{"compound": "bilayer of PtSSe (Se-Pt-S from the bottom) on H-MoTe2 in AbA CbA stacking", "system": "registry given bottom first, anions in caps, strained to a shared lattice constant a", "method": "rev-vdW-DF2 with spin-orbit coupling", "remark": "not checked against measurements", "valence band maximum relative to the vacuum above (at K) [eV]": -5.913, "share of the valence band maximum on layer 1 from the bottom [%]": 98, "share of the valence band maximum on layer 2 from the bottom [%]": 2, "conduction band minimum relative to the vacuum above (at 0.73 of the way from Γ to K) [eV]": -5.095, "share of the conduction band minimum on layer 1 from the bottom [%]": 18, "share of the conduction band minimum on layer 2 from the bottom [%]": 82}
{"compound": "bilayer of α-In2Se3-type Al2Se3 (fourfold side down) in AbBcA CbBaC stacking", "system": "stacking order: bottom → top, anions: uppercase", "method": "r2SCAN+rVV10", "remark": "not checked against measurements; rough, as the gap is nearly or fully closed", "valence band maximum relative to the vacuum above (at 0.24 of the way from Γ to M) [eV]": -6.853, "share of the valence band maximum on layer 1 from the bottom [%]": 0.00, "share of the valence band maximum on layer 2 from the bottom [%]": 100, "conduction band minimum relative to the vacuum above (at M) [eV]": -6.721, "share of the conduction band minimum on layer 1 from the bottom [%]": 100, "share of the conduction band minimum on layer 2 from the bottom [%]": 0.00}